First-principles data

| crystal | space group | lab value | theory | bulk modulus B0 [GPa] |
|---|---|---|---|---|
| Bi₃CeS₆ | P2₁/m | - | r2SCAN+rVV10 | 47 |
| SrPd2Pt3 | P6/mmm | - | PBEsol | 166 |
| perovskite potassium trifluoromagnesate | Pm3̄m | bulk modulus 75.6 GPa (cubic perovskite, 298 K, adiabatic, from single-crystal elastic constants, ultrasonic pulse) | r2SCAN | 78 |
| Bi₄CdTe₇ | P3̄m1 | - | r2SCAN+D4 | 29 |
| Pt5HgP | P4/mmm | - | r2SCAN | 218 |
| C₄MoNb₄ | I4/m | - | r2SCAN | 266 |
| Sr8Pd23MoO32 | I-4m2 | - | r2SCAN | 171 |
| Sm₂Si₂O₇ (samarium pyrosilicate) | P2₁/c | - | r2SCAN | 115 |
| F₄₈Ir₇Mg₈Zn | R3̄ | - | r2SCAN | 31 |
| AlCuHg₂S₄ | I4̄2m | - | r2SCAN | 70 |
| BPbTi₃ | Pm3̄m | - | r2SCAN | 129 |
| Bi₂Pd₈Sb | C2/m | - | r2SCAN | 129 |